Simulation summary

Compound	Space group	Functional	Remark	E$_{mix}$ (ref. Ga$_3$Sc$_2$AlN$_6$ and Ga$_3$Sc$_2$AlP$_6$, both P31m) [meV/atom]
AlSc$_2$Ga$_3$PN$_5$	P3	DFT-LDA	doubtful: it includes the strain energy of another functional's geometry	-17.93